Computed values

| Crystal | Symmetry | Theory | Remark | Result |
|---|---|---|---|---|
| orthorhombic In3VO4Cl4 | Fmm2, orthorhombic | HSE06+D3(BJ) | doubtful | hole mass (harmonic mean over directions) 3.053 m_e |
| monoclinic Mg4AsPN6 | Cm, monoclinic | HSE06 | doubtful: it includes the strain energy of another functional's geometry | energy of mixing from Mg2PN3 and Mg2AsN3 in the Cmc21 structure 6.698 meV/atom |
| rhombohedral CuLaO3 | R-3c, rhombohedral | r2SCAN | without LO-TO splitting | highest zone-center phonon frequency 592 cm⁻¹ |
| rhombohedral InZnAuBa | R3m, rhombohedral | PBEsol | - | lowest optical phonon at the zone centre (negative if imaginary) 62.61 cm⁻¹; resistivity from phonons at 300 K (in the basal plane) 41.56 μΩ cm; resistivity from phonons at 300 K (along c) 122.4 μΩ cm; electron-phonon coupling constant λ 0.873; electrons' mean free path at 300 K 4.170 nm |